Calculated properties

When a Zn atom (bonded to 4 O at 1.94 to 2.10 Å) (the higher in coupling of 2 such) in low-density amorphous structure of InGaZnO4 at 5.24 grams per cubic centimetre (defect-free, quenched sample 6) is calculated with r2SCAN with semicore states (remark: such values missed their lab check; a learned potential made the glass), the quadrupole coupling C_Q of ⁶⁷Zn is 27.9 MHz.